Computed values

| Crystal | System | Functional | Remark | avg. bond length (stretching bonds) [Å] |
|---|---|---|---|---|
| α-cristobalite SiO2(101) with 4.9 single silanols per nm² | band of the antisymmetric C-H stretch of CH3 bonded to C (one mode per cell) at the reacting site after the step Hf-O-H* + ZnEt2 → Hf-O-ZnEt* + C2H6 (earlier: HfCl4 binds at O-H and loses Cl as HCl, then H2O replaces the grafted group's Cl with OH, releasing HCl (three times)), 1.6 nm² cell | rev-vdW-DF2 | the product may have lower forms | 1.102 |